compound  space group  case  theory  remark  result
Si2N2O  Cmc2_1  H_i-V_O, charge +1, atom: N with 3 Si at 1.69 to 1.75 Å, 2.6 Å from the defect  PBEsol ΔSCF on r2SCAN geometries  such values missed their lab check; the H fills the vacancy  N 1s core-electron binding energy shift (ΔCEBE) relative to the pristine lattice 0.93 eV
Rh(111) (clean surface)  -  N atom (in C2H5N; bonded to 2 C, and to 2 Rh of the surface) of the adsorbed product of the step NMe2* → MeN=CH2* + H* (earlier: NMe2 is adsorbed alone), 1.01 nm⁻² coverage  r2SCAN ΔSCF on r2SCAN+rVV10 geometries  not checked against measurements; the product may have lower forms  core-level N 1s binding-energy shift (relative to N bonded to H and 2 C in gaseous HNMe2, after adding the adsorbate-free surface's work function) -1.50 eV; initial-state part of the N 1s shift (relative to N bonded to H and 2 C in gaseous HNMe2, after adding the adsorbate-free surface's work function) 2.92 eV; final-state (screening) part of the N 1s shift (relative to N bonded to H and 2 C in gaseous HNMe2, after adding the adsorbate-free surface's work function) -4.42 eV
hydroxylated anatase TiO2(001) at a terminal OH coverage of 4.7 nm⁻²  -  N atom (in C2H8N, which has no bond to the surface; bonded to 2 H and 2 C; donating 2 H bonds to O) of reacted HNMe2 (turned into C2H8N (with H from the slab, with no bond to the surface)), 0.78 nm⁻² coverage  HSE06 ΔSCF on r2SCAN+rVV10 geometries  not checked against measurements; the real surface's full reconstruction is left out; other products may be lower  N 1s core-level binding energy shift relative to N bonded to H and 2 C in HNMe2 vapor 2.33 eV
AlN(10-10), with one NH2 on each top Al and one H on each top N  -  N atom (in C3H10AlN2O; bonded to 2 H and N; accepting 2 H bonds from N) of the adsorbed product of the step N-AlMe(OiPr)* + N2H4 → N-Al(OiPr)(NHNH2)* + CH4 (earlier: AlMe2(OiPr) monomer binds at N-H and loses Me as CH4), coverage 1.08 per nm²  r2SCAN ΔSCF on r2SCAN+rVV10 geometries  not checked against measurements; the product may have lower forms  N 1s binding energy shift relative to N bonded to 2 H and N in gas-phase N2H4 -1.56 eV; initial-state contribution to the N 1s core-level shift relative to N bonded to 2 H and N in gas-phase N2H4 0.13 eV; relaxation contribution to the N 1s chemical shift, referenced to nitrogen bonded to 2 H and one N in the free N2H4 molecule -1.69 eV
clean C54 TiSi2(001) surface  -  N atom (in C9H17N2Zr; bonded to 2 C and Zr) of reacted ZrCp(NMe2)3 (split into C9H17N2Zr (on Si and Ti) and C2H6N (on Ti)), 0.64 nm⁻² coverage  PBEsol ΔSCF on r2SCAN+rVV10 geometries  not checked against measurements; the thin slab distorts; the surface is metastable, as it has a lower form; other products may be lower  core-level N 1s binding-energy shift (relative to N bonded to 2 C and Zr in gaseous ZrCp(NMe2)3, a mean over 3 such atoms, after adding the adsorbate-free surface's work function) -1.12 eV
Si(100)-(2×1) with the dangling bond of every dimer atom saturated by one H  -  N atom (in C5H12CuNO; bonded to 3 C and Cu) of the adsorbed product of the step Si-H* + Cu(dmap)2 → Si-Cu(dmap)* + Hdmap (dmap = 1-dimethylamino-2-propoxo), 0.85 nm⁻² coverage  PBEsol ΔSCF on r2SCAN+rVV10 geometries  not checked against measurements; the product may have lower forms  shift in N 1s core ionisation energy relative to nitrogen attached to 3 H in NH3 gas -0.70 eV
coherently strained Al0.25Ga0.75N on GaN(0001)  -  N atom (bonded to 4 Ga at 1.94 to 1.97 Å; 5.1 Å from the defect's centre; 1.0 Å into the Al0.25Ga0.75N from the interface at the Ga face (0001) of GaN) at an N vacancy (charge +1; 6.1 Å into the Al0.25Ga0.75N from the interface at the Ga face (0001) of GaN) in a stack  PBEsol ΔSCF on HSE06 geometries  atoms' shifts narrowly missed their lab check; one small model of the interface; the alloy is an ordered stand-in; includes this model's interface dipole  N 1s core-level shift (CLS) from the mean binding energy inside the GaN in the absence of the defect 0.34 eV; initial-state contribution to the N 1s core-level shift relative to the mean line position inside defect-free GaN 0.36 eV; contribution of final-state effects to the nitrogen 1s XPS peak shift from the mean position inside the GaN without the defect -0.02 eV
Al2O3 layer on the (0001) surface of Al0.25Ga0.75N  -  N atom (bonded to 1 Al at 1.89 Å and 3 Ga at 1.95 to 1.97 Å; 3.9 Å from the defect's centre; 6.1 Å into the Al0.25Ga0.75N from the interface at the N face (000-1) of Al0.25Ga0.75N) at interstitial H (charge -1; 4.8 Å into the Al0.25Ga0.75N from the interface at the N face (000-1) of Al0.25Ga0.75N) in a stack  r2SCAN ΔSCF on HSE06 geometries  atoms' shifts narrowly missed their lab check; one small model of the interface; the glass has partly ordered  N 1s core-level shift (CLS) from the mean binding energy inside the Al0.25Ga0.75N in the absence of the defect -0.29 eV
α-cristobalite SiO2(101) at a surface fluorine coverage of 4.9 nm⁻²  -  N atom (in C6H18N3Zr; bonded to 2 C and Zr; one of 2 alike) of reacted Zr(NMe2)4 (split into C6H18FN3Zr (with F from the slab, on O and Si) and C2H6N (on Si)), 0.61 nm⁻² coverage  r2SCAN ΔSCF on r2SCAN+rVV10 geometries  not checked against measurements; other products may be lower  ΔEb(N 1s) vs. gas-phase Zr[N(CH3)2]4 (N bonded to 2 C and Zr) 1.30 eV; N 1s core-level shift excluding final-state screening (vs. N coordinated to 2 C and one Zr in Zr(NMe2)4 gas) 1.87 eV; screening contribution to the N 1s binding-energy shift relative to N bonded to 2 C and Zr in tetrakis(dimethylamido)zirconium vapour -0.57 eV
GaN  -  Ni_i, charge 0, atom: N with 4 Ga at 1.87 to 1.96 Å, 3.5 Å from the defect  r2SCAN ΔSCF  such values missed their lab check  N 1s core-electron binding energy shift (ΔCEBE) relative to the pristine lattice 0.17 eV; initial-state term of ΔEB(N 1s) (defective minus perfect crystal) 0.20 eV; screening contribution to the N 1s binding-energy shift with respect to the pristine crystal -0.03 eV
pristine (-111) facet of m-HfO2  -  N atom (in C8H24N4Ta; bonded to 2 C and Ta, and to Hf of the surface; one of 2 alike) of the adsorbed product of the step Ta(NMe2)5 → Ta(NMe2)4* + NMe2*, 0.76 nm⁻² coverage  r2SCAN ΔSCF on r2SCAN+rVV10 geometries  not checked against measurements; the product may have lower forms  nitrogen 1s core-level binding-energy shift relative to N bonded to 2 C and Ta in gaseous Ta[N(CH3)2]5, mean of 5 atoms of this kind 0.59 eV; initial-state effect on the N 1s CLBE shift, referenced to N bonded to 2 C and Ta in Ta(NMe2)5 vapor, mean over 5 such atoms 1.51 eV; screening contribution to the N 1s binding-energy shift relative to N bonded to 2 C and Ta in pentakis(dimethylamido)tantalum vapour, averaged over 5 such atoms -0.92 eV
O-precovered Ru(0001) (0.25 ML, hcp sites, 2×2)  -  N atom (in C8H20N2Si; bonded to 2 C and Si, and to Ru of the surface) of reacted SiH2(NEt2)2 (split into C8H20N2Si (on O and Ru) and 2 × H (on Ru)), 0.57 nm⁻² coverage  r2SCAN ΔSCF on r2SCAN+rVV10 geometries  not checked against measurements; other products may be lower  core-level N 1s binding-energy shift (relative to N bonded to 2 C and Si in gaseous SiH2(NEt2)2, after adding the adsorbate-free surface's work function) 0.16 eV; initial-state part of the N 1s shift (relative to N bonded to 2 C and Si in gaseous SiH2(NEt2)2, after adding the adsorbate-free surface's work function) 2.74 eV; final-state (screening) part of the N 1s shift (relative to N bonded to 2 C and Si in gaseous SiH2(NEt2)2, after adding the adsorbate-free surface's work function) -2.58 eV
hydroxyl-covered monoclinic ZrO2(-111) with a bridging OH density of 4.5 × 10¹⁴ cm⁻²  -  N atom (bonded to 2 C and Zr, and to Zr of the surface; one of 2 alike) of intact adsorbed Zr(NEtMe)4, 0.75 nm⁻² coverage  PBEsol ΔSCF on r2SCAN+rVV10 geometries  not checked against measurements; a bond of the surface opens  ΔBE(N 1s) vs. N bonded to 2 C and Zr in Zr(NEtMe)4(g) -0.44 eV
NH2- and NH-covered beta-phase Si3N4(0001) (6.0 and 6.0 per nm², respectively)  -  N atom (in a molecule with no bond to the surface; bonded to 2 C and Zr; accepting an H bond from N; one of 4 alike) of intact adsorbed Zr(NMe2)4, 0.67 nm⁻² coverage  r2SCAN ΔSCF on r2SCAN+rVV10 geometries  not checked against measurements  ΔEb(N 1s) vs. gas-phase Zr[N(CH3)2]4 (N bonded to 2 C and Zr) -0.69 eV; N 1s core-level shift excluding final-state screening (vs. N coordinated to 2 C and one Zr in Zr(NMe2)4 gas) 0.14 eV; screening contribution to the N 1s binding-energy shift relative to N bonded to 2 C and Zr in tetrakis(dimethylamido)zirconium vapour -0.83 eV
SiO2 on the polar faces of GaN  -  N atom (bonded to 1 Si at 1.68 Å and 3 Ga at 2.05 to 2.07 Å; bonded to the added Si; 1.4 Å into the GaN from the interface at the Ga face (0001) of GaN) at a Ga dangling bond (backed by three N) with Si in place of the Ga (charge +2; 1.3 Å into the GaN from the interface at the Ga face (0001) of GaN) in a stack  PBEsol ΔSCF on HSE06 geometries  atoms' shifts narrowly missed their lab check; one small model of the interface  XPS binding-energy shift of N 1s from the same atom's defect-free value 1.70 eV; contribution of initial-state effects to the nitrogen 1s XPS shift compared with the same atom without the defect 1.65 eV; final-state (screening) contribution to the N 1s binding energy shift relative to the same atom in the defect-free structure 0.05 eV
bare a-InGaZnO4  -  N atom (in C2H6N; bonded to 2 C, and to Ga and In of the surface) of the adsorbed product of the step Hf(NMe2)3* → Hf(NMe2)2* + NMe2* (earlier: Hf(NMe2)4 dissociates at its bond to NMe2), 0.86 nm⁻² coverage  r2SCAN ΔSCF on r2SCAN+rVV10 geometries  not checked against measurements; one small patch, and a learned potential made the glass; the product may have lower forms  N 1s binding energy shift relative to N bonded to 2 C and one Hf in gas-phase TDMAH 1.98 eV; N 1s binding-energy shift excluding final-state relaxation (reference: N bonded to 2 C and Hf in the gas-phase Hf(NMe2)4 precursor) 3.19 eV; N 1s BE shift, final-state part (ref. N bonded to 2 C and Hf in TDMAH gas) -1.21 eV
c-BN  -  C_N-C_N, charge 0, atom: N with 4 B at 1.57 to 1.60 Å, 2.6 Å from the defect  r2SCAN ΔSCF  such values missed their lab check  N 1s core-electron binding energy shift (ΔCEBE) relative to the pristine lattice 0.03 eV; initial-state term of ΔEB(N 1s) (defective minus perfect crystal) 0.30 eV; screening contribution to the N 1s binding-energy shift with respect to the pristine crystal -0.27 eV
amorphous ZrO2 layer between (001)-oriented TiN electrodes with an additional 5.2 oxygen atoms per square nanometre  -  N atom (bonded to 1 N at 1.41 Å and 4 Ti at 2.02 to 2.26 Å; 2.7 Å from the defect's centre; in the electrode's outer plane) at interstitial O (2.3 Å into the electrode from the electrode's outer plane) in a stack  LAK ΔSCF on r2SCAN geometries  atoms' shifts narrowly missed their lab check; one small model of the interface; includes a wider rearrangement of the stack; atoms move off their sites  XPS binding-energy shift of N 1s from the same atom's defect-free value 1.14 eV
hydroxylated α-Al2O3(0001) (15.3 bridging OH/nm²)  -  N atom (in C4H13AlNO; bonded to 3 C and Al) of the adsorbed product of the step O-AlH2(NEtMe2)* + H2O → O-AlH(OH)(NEtMe2)* + H2 (earlier: AlH3(NEtMe2) binds at O-H and loses H as H2), 0.73 nm⁻² coverage  r2SCAN ΔSCF on r2SCAN+rVV10 geometries  not checked against measurements; the product may have lower forms  core-level N 1s binding-energy shift (relative to N bonded to 3 C and Al in gaseous AlH3(NEtMe2)) -2.17 eV; initial-state part of the N 1s shift (relative to N bonded to 3 C and Al in gaseous AlH3(NEtMe2)) -1.33 eV; final-state (screening) part of the N 1s shift (relative to N bonded to 3 C and Al in gaseous AlH3(NEtMe2)) -0.84 eV
Al2O3 layer on the (0001) surface of GaN  -  N atom (bonded to 3 Ga at 1.85 Å; 2.1 Å from the defect's centre; 3.5 Å into the GaN from the interface at the N face (000-1) of GaN) at a Ga vacancy (charge -2; spin moment 1 μB; 4.2 Å into the GaN from the interface at the N face (000-1) of GaN) in a stack  r2SCAN ΔSCF on HSE06 geometries  atoms' shifts narrowly missed their lab check; one small model of the interface; the glass has partly ordered; the mean of any spin-split line  N 1s core-level shift (CLS) from the mean binding energy inside the GaN in the absence of the defect -2.11 eV
nitrided SiO2 on the polar faces of 4H-SiC  -  N atom (bonded to 3 Si at 1.80 to 1.81 Å; 3.2 Å from the defect's centre; 1.0 Å into the 4H-SiC from the interface at the C face (000-1) of 4H-SiC) at interstitial H (charge -1; 0.2 Å into the amorphous SiO2 from the interface at the C face (000-1) of 4H-SiC) in a stack  PBEsol ΔSCF on HSE06 geometries  atoms' shifts narrowly missed their lab check; one small model of the interface; atoms move off their sites  XPS binding-energy shift of N 1s from the same atom's defect-free value -0.35 eV; contribution of initial-state effects to the nitrogen 1s XPS shift compared with the same atom without the defect -0.34 eV; final-state (screening) contribution to the N 1s binding energy shift relative to the same atom in the defect-free structure -0.01 eV
polar-oriented Al0.25Ga0.75N with SiO2 overlayers  -  N atom (bonded to 1 Si at 1.78 Å, 1 Al at 1.99 Å and 2 Ga at 2.01 to 2.02 Å; bonded to the added Si; 1.3 Å into the Al0.25Ga0.75N from the interface at the metal face (0001) of Al0.25Ga0.75N) at a Ga dangling bond (backed by three N) with Si in place of the Ga (charge +1; spin moment 1 μB; 0.8 Å into the Al0.25Ga0.75N from the interface at the metal face (0001) of Al0.25Ga0.75N) in a stack  PBEsol ΔSCF on HSE06 geometries  atoms' shifts narrowly missed their lab check; one small model of the interface; the mean of any spin-split line  XPS binding-energy shift of N 1s from the same atom's defect-free value 1.07 eV
bare Ir(111)  -  N atom (in C8H24N4Ta; bonded to 2 C and Ta, and to Ir of the surface; one of 2 alike) of the adsorbed product of the step Ta(NMe2)5 → Ta(NMe2)4* + NMe2*, coverage 0.98 per nm²  PBEsol ΔSCF on r2SCAN+rVV10 geometries  not checked against measurements; the product may have lower forms  core-level N 1s binding-energy shift (relative to N bonded to 2 C and Ta in gaseous Ta(NMe2)5, a mean over 5 such atoms, after adding the adsorbate-free surface's work function) 1.04 eV
bare, unpassivated (110) GaAs  -  N atom (in C6H18N3Ti; bonded to 2 C and Ti, and to Ga of the surface) of the adsorbed product of the step Ti(NMe2)4 → Ti(NMe2)3* + NMe2*, 0.74 nm⁻² coverage  r2SCAN ΔSCF on r2SCAN+rVV10 geometries  not checked against measurements; the product may have lower forms  N 1s binding energy shift relative to N bonded to 2 C and Ti in gas-phase TDMAT 0.94 eV; initial-state part of the N 1s shift (relative to N bonded to 2 C and Ti in gaseous Ti(NMe2)4) 2.64 eV; final-state (screening) part of the N 1s shift (relative to N bonded to 2 C and Ti in gaseous Ti(NMe2)4) -1.70 eV
TiN(001)–amorphous Al2O3–TiN(001) junction  -  N atom (bonded to 6 Ti at 2.10 to 2.12 Å; 3.0 Å from the defect's centre; 2.1 Å into the electrode from the electrode's other outer plane) at O on N's site (4.2 Å into the electrode from the electrode's outer plane) in a stack  PBEsol ΔSCF on r2SCAN geometries  atoms' shifts narrowly missed their lab check; one small model of the interface; the stack has a lower, rebuilt form  XPS binding-energy shift of N 1s from the same atom's defect-free value 0.09 eV; contribution of initial-state effects to the nitrogen 1s XPS shift compared with the same atom without the defect 0.07 eV; final-state (screening) contribution to the N 1s binding energy shift relative to the same atom in the defect-free structure 0.02 eV
hydroxylated (0001) surface of wurtzite ZnO with 5.6 bridging OH groups per nm²  -  N atom (in C5H15N2Sn; bonded to 2 C and Sn) of the adsorbed product of the step O-H* + SnMe(NMe2)3 → O-SnMe(NMe2)2* + HNMe2, 0.92 nm⁻² coverage  HSE06 ΔSCF on r2SCAN+rVV10 geometries  not checked against measurements; the slab has an unscreened polarization field; the product may have lower forms  core-level N 1s binding-energy shift (relative to N bonded to 2 C and Sn in gaseous SnMe(NMe2)3) -2.33 eV
bare, unpassivated (100) TiN  -  N atom (in C12H29N3Ta; bonded to 2 C and Ta, and to Ti of the surface) of the adsorbed product of the step Ta(NtBu)(NEt2)3 → Ta(NtBu)(NEt2)2* + NEt2*, 0.86 nm⁻² coverage  RPBE ΔSCF on r2SCAN+rVV10 geometries  not checked against measurements; the product may have lower forms; the hole is probably overscreened in this small cell  core-level N 1s binding-energy shift (relative to N bonded to 2 C and Ta in gaseous Ta(NtBu)(NEt2)3, after adding the adsorbate-free surface's work function) -0.97 eV
Cu(111) (clean surface)  -  N atom (bonded to 2 C and Si, and to Cu of the surface) of intact adsorbed SiH2(NEt2)2, 0.67 nm⁻² coverage  PBEsol ΔSCF on r2SCAN+rVV10 geometries  not checked against measurements  core-level N 1s binding-energy shift (relative to N bonded to 2 C and Si in gaseous SiH2(NEt2)2, after adding the adsorbate-free surface's work function) -0.03 eV
monoclinic HfO2(010) between TiN(001) electrodes with 7.5 more O per nm²  -  N atom (bonded to 4 Ti at 2.02 to 2.17 Å and 1 Al at 2.06 Å; bonded to the added Al; 0.3 Å into the electrode from the electrode's outer plane) at Al on Ti's site (in the electrode's outer plane) in a stack  PBEsol ΔSCF on r2SCAN geometries  atoms' shifts narrowly missed their lab check; one small model of the interface  XPS binding-energy shift of N 1s from the same atom's defect-free value -0.26 eV; contribution of initial-state effects to the nitrogen 1s XPS shift compared with the same atom without the defect -0.29 eV; final-state (screening) contribution to the N 1s binding energy shift relative to the same atom in the defect-free structure 0.03 eV
polar-oriented Al0.25Ga0.75N with Si3N4 overlayers  -  N atom (bonded to 4 Si at 1.75 to 1.93 Å; 2.1 Å from the defect's centre; 4.2 Å into the amorphous Si3N4 from the interface at the N face (000-1) of Al0.25Ga0.75N) at an N vacancy (charge +1; 4.0 Å into the amorphous Si3N4 from the interface at the N face (000-1) of Al0.25Ga0.75N) in a stack  HSE06 ΔSCF  atoms' shifts narrowly missed their lab check; one small model of the interface; includes this model's interface dipole  N 1s core-level shift (CLS) from the mean binding energy inside the Al0.25Ga0.75N in the absence of the defect 1.76 eV
pristine NiSi(010) in the Pnma setting with b as the smallest lattice parameter  -  N atom (bonded to 2 C and Sn; one of 2 alike) of intact adsorbed Sn(NMe2)4, 0.44 nm⁻² coverage  r2SCAN ΔSCF on r2SCAN+rVV10 geometries  not checked against measurements; the thin slab distorts; the surface is metastable, as it has a lower form; at best metastable, as a reacted form is lower  N 1s BE shift vs. N bonded to 2 C and Sn in Sn(NMe2)4(g) (WF of adsorbate-free surface added) -1.51 eV; ΔEB(N 1s), initial-state part (vs. N bound to 2 C and Sn in gas-phase Sn(NMe2)4, adsorbate-free surface WF added) 0.31 eV; final-state (screening) part of the N 1s shift (relative to N bonded to 2 C and Sn in gaseous Sn(NMe2)4, after adding the adsorbate-free surface's work function) -1.82 eV
C  Fd-3m  N_C-Mg_C, charge -1, atom: N with 3 C at 1.48 Å and 1 Mg at 1.81 Å, part of the defect  HSE06 ΔSCF on r2SCAN geometries  such values missed their lab check; one k-point can split like atoms by about 0.3 eV  ΔEB(N 1s) relative to N_C (q = +1) -3.89 eV